DFT results

| Formula | Symmetry | Case | measured | Theory | Remark | Average electron effective mass [m_e] |
|---|---|---|---|---|---|---|
| Ta2NaCsO6 | P4/mmm, no. 123 | - | - | GGA-PBE | doubtful | 0.42 |
| Cd4ZnSe2Te3 | Imm2 | - | - | GGA-PBEsol | - | 0.05 |
| Ga3InCu4O8 | P-3m1, no. 164 | - | - | vdW-DF-cx | - | 0.45 |
| Al5PAs4 | R3m | - | - | RPBE | - | 0.33 |
| galena (lead monosulfide) | Fm-3m, no. 225 | - | electron mass = 0.16 m_e (300 K, n-type, 1-17e17 cm-3, apparent Faraday mass assuming spherical energy surfaces, Faraday rotation) | AM05 | - | 0.15 |
| Na2CO3 (disodium carbonate) | C2/m, no. 12 | - | - | RPBE | - | 0.63 |
| Sc3BN4 | Pm | at 9 GPa | - | RPBE | - | 0.89 |
| Pd3P2S8 (palladium thiophosphate) | P-3m1, no. 164 | -1.5% biaxial strain in the (0001) plane | - | r²SCAN | - | 1.09 |
| demicheleite-(I) (bismuth thioiodide) | Pnma, no. 62 | -4.5% uniaxial strain along [100] | - | LDA | doubtful: it relaxed to a cell whose proportions differ from the given one's by over 8% | 0.26 |
| SnGeSi2O8 | P1, no. 1 | +1.2% biaxial strain in the (001) plane | - | GGA-PBEsol | - | 0.63 |
| AlGaIn2O6 | R3, no. 146 | - | - | GGA-PBE | - | 0.22 |
| Ga4TeSeS2 | - | two-dimensional crystal, +4% biaxial strain in its plane | - | PBEsol+D3(BJ) | - | 0.18 |
| GePb2O6 | C222, no. 21 | - | - | r²SCAN | - | 0.34 |
| ordered CdS0.75Se0.25 | P3m1, no. 156 | -1% biaxial strain in the (0001) plane | - | GGA-PBE | - | 0.10 |
| NbBiLi2O6 | R3, no. 146 | - | - | GGA-PBEsol | - | 0.62 |
| PtCs2C2 | P-3m1, no. 164 | -1.5% biaxial strain in the (10-10) plane | - | r²SCAN | - | 0.29 |
| sillimanite (Al2SiO5) | Pnma, no. 62 | +2% uniaxial strain along [001] | - | GGA-PBEsol | - | 0.41 |
| PbSnCaCl6 | P312, no. 149 | +2.4% biaxial strain in the (0001) plane | - | revTPSS | - | 0.72 |
| LaYNb2O8 | P2 | +1.5% biaxial strain in the (100) plane, other dimensions held | - | r²SCAN | - | 2.00 |
| calcite-type cadmium(II) carbonate | - | +3% biaxial strain in the (0001) plane | - | GGA-PBEsol | - | 0.53 |
| Bi2Y2Se3Te3 | Cm, no. 8 | -4.5% biaxial strain in the (100) plane, other dimensions held | - | PBE+D3(BJ) | - | 0.53 |
| YScAlN3 | Pm | - | - | r²SCAN | - | 0.35 |
| LiAsO2 (lithium metaarsenite) | P4mm, no. 99 | - | - | PBE+D3(BJ) | - | 0.42 |
| LaLuGa2O6 | P4/mmm | - | - | r²SCAN | - | 0.57 |